DFT results

Within r2SCAN meta-GGA, interstitial Li in Pb2ZrTiO6 (space group R3m) is found to have a nearest-neighbour distance d<sub>NN</sub> of Li (neighbour: O), charge +1 of 1.97 angstrom.